- SrS₂(100) (I4/mcm) on a BaS(100) (Fm-3m) substrate, lattice match 2: r²SCAN+rVV10 work of separation 0.591 J/m², shortest distance across 2.97 Å, interface dipole 0.892 eV
- LiZn(100) (Fd-3m) on a TaN(100) (Fm-3m) substrate: r²SCAN+rVV10 work of separation 1.97 J/m², shortest distance across 1.93 Å, contact potential 0.269 eV
- TiN(100) (Fm-3m) on a Ni₂Si(001) (Pnma) substrate: r²SCAN+rVV10 work of separation 2.26 J/m², shortest distance across 1.86 Å, contact potential -1.85 eV
- ScSe(100) (Fm-3m) on a Cu₃Sn(001) (Pmmn) substrate: r²SCAN+rVV10 work of separation 1.26 J/m², shortest distance across 2.69 Å, contact potential -1.69 eV
- Ag(100) (Fm-3m) on a PbO(100) (Pbcm) substrate: r²SCAN+rVV10 (remark: this method failed a lab check: work of separation) work of separation 0.668 J/m²
- K₃OI(100) (Pm-3m) on a Rb₃AuO(100) (Pm-3m) substrate: r²SCAN+rVV10 work of separation 0.532 J/m², shortest distance across 2.59 Å, interface dipole 0.839 eV
- BeSe(110) (F-43m) on a BaTiO₃(100) (P4mm) substrate: r²SCAN+rVV10 work of separation 0.551 J/m², shortest distance across 1.49 Å, interface dipole 0.544 eV
- Y₂GeO₅(110) (C2/c) on a HfO₂(001) (P4₂/nmc) substrate: r²SCAN+rVV10 work of separation 1.84 J/m², shortest distance across 1.76 Å, interface dipole -0.762 eV
- Ta₂O₅(100) (C2/c) on a Ba₅Ta₄O₁₅(0001) (P-3m1) substrate: r²SCAN+rVV10 work of separation 0.782 J/m², shortest distance across 2.07 Å, interface dipole 2.35 eV
- P63/mmc Tb(0001) on P63/mmc Dy(0001): r²SCAN+rVV10 work of separation 2.51 J/m², shortest distance across 3.51 Å, contact potential 0.00664 eV
- Li(110) (Im-3m) on a Fe(110) (Im-3m) substrate: r²SCAN+rVV10 work of separation 2.21 J/m², shortest distance across 2.51 Å, contact potential -1.77 eV
- Li₂O(111) (Fm-3m) on an AlNbO₄(001) (C2/m) substrate: r²SCAN+rVV10 work of separation 0.853 J/m², shortest distance across 1.88 Å, interface dipole -2.03 eV
- MoO₂(10-1) (P2₁/c) on a RhTe(10-10) (P6₃/mmc) substrate: r²SCAN+rVV10 work of separation 0.320 J/m², shortest distance across 2.63 Å, contact potential -0.0211 eV
- I4/mcm Co2B(110) on P-3m1 HfS2(0001): r²SCAN+rVV10 (remark: this method failed a lab check: work of separation) work of separation 1.56 J/m²
- MoTe₂(001) (P2₁/m) on a ScPd₃(110) (Pm-3m) substrate: r²SCAN+rVV10 work of separation 1.55 J/m², shortest distance across 2.52 Å, contact potential 0.165 eV
- NaBr(100) (Fm-3m) on a Mg₂NF(001) (I4₁/amd) substrate: r²SCAN+rVV10 work of separation 0.633 J/m², shortest distance across 2.60 Å, interface dipole 0.0412 eV
- Re(0001) on Zr-ended SrZrO3(101) (orthorhombic perovskite structure): r²SCAN+rVV10 (remark: this method failed a lab check: a work of adhesion's change between two substrates) work of separation 1.52 J/m², work of adhesion (at most twice the metal's surface energy) 1.52 J/m², contact angle 122 degrees
- AlTaO₄(001) (Pbcn) on a MgTe(10-10) (P6₃mc) substrate: r²SCAN+rVV10 work of separation 0.544 J/m², shortest distance across 1.99 Å, interface dipole -0.977 eV
- Sn(101) (I4₁/amd) on a KPrO₂(10-14) (R-3m) substrate, lattice match 3: r²SCAN+rVV10 (remark: this method failed a lab check: work of separation) work of separation 0.645 J/m²
- Nb(110) (Im-3m) on a BaZnOS(110) (Cmcm) substrate, lattice match 3: r²SCAN+rVV10 (remark: this method failed a lab check: work of separation) work of separation 2.90 J/m²
- Ag(111) on CaZrO3(001) (orthorhombic perovskite structure): r²SCAN+rVV10 (remark: this method failed a lab check: a work of adhesion's change between two substrates) work of separation 0.810 J/m², work of adhesion (at most twice the metal's surface energy) 0.813 J/m², contact angle 110 degrees
- WS₂(0001) (P6₃/mmc) on a MgTiO₃(0001) (R-3) substrate: r²SCAN+rVV10 work of separation 0.410 J/m², shortest distance across 2.80 Å, interface dipole -0.197 eV
- Ni(111) (Fm-3m) on a MoSe₂(0001) (P6₃/mmc) substrate: r²SCAN+rVV10 (remark: this method failed a lab check: work of separation) work of separation 1.23 J/m²
- Pm-3m PrMg(100) on R-3 La4Ti3O12(0001), fit 4: r²SCAN+rVV10 (remark: this method failed a lab check: work of separation) work of separation 1.66 J/m²